{"compound": "α-quartz SiO2(0001) with 9.7 geminal silanols per nm²", "system": "etch step (*O)2Si(OH)2 + HCl(g) → (*O)SiCl(OH)2 + *OH (HCl breaking the Si-O back bond), 1.44 nm² cell", "method": "transition-state theory on ωB97M-V//r2SCAN+rVV10", "remark": "r2SCAN+rVV10 missed its lab check on barriers", "log10 of the rate of passing over the activation barrier in s⁻¹ per available site, gas reactant at 1 Torr, 25 °C": -24.5, "log10 of the rate of passing over the activation barrier in s⁻¹ per available site, gas reactant at 1 Torr, 250 °C": -13.1, "log10 of the rate of passing over the activation barrier in s⁻¹ per available site, gas reactant at 1 Torr, 600 °C": -6.9, "log10 of the rate coefficient in s⁻¹ for crossing the activation barrier from the adsorbed state, 25 °C": -18.9, "log10 of the rate coefficient in s⁻¹ for crossing the activation barrier from the adsorbed state, 250 °C": -5.9}